{"compound": "Rh₂FeTa", "space_group": "P4/mmm", "method": "HISS", "remark": "doubtful: it relaxed to a cell whose proportions differ from the given one's by over 8%", "magnetic moment [μ_B/atom]": 0.73}
{"compound": "Mo₂VTiO₆", "space_group": "R3", "system": "+1.2% biaxial strain parallel to (0001)", "method": "GAM", "magnetic moment [μ_B/atom]": 0.40}
{"compound": "corundum-type V₂O₃", "space_group": "R3̄c", "method": "r2SCAN+D3(BJ)-ATM", "magnetic moment [μ_B/atom]": 0.80}
{"compound": "MoV₂Ti", "space_group": "Fm3̄m", "system": "lattice parameters set to TiNb₂Mo values", "method": "DFT (LDA)", "magnetic moment [μ_B/atom]": 0.00}
{"compound": "Zr2CrFe3", "space_group": "R-3m", "method": "mTASK", "remark": "not the ground state", "magnetic moment [μ_B/atom]": 1.34}
{"compound": "PdCoSi", "space_group": "F4̄3m", "system": "lattice parameters set to IrPdSi values", "method": "DFT-PBEsol", "magnetic moment [μ_B/atom]": 0.00}
{"compound": "Bi₂SmO₄Br", "space_group": "P4/mmm", "method": "DFT-PBEsol", "magnetic moment [μ_B/atom]": 0.62}
{"compound": "TaFeSe₃", "space_group": "P2₁/m", "method": "DFT (r2SCAN)", "remark": "not the ground state", "magnetic moment [μ_B/atom]": 0.58}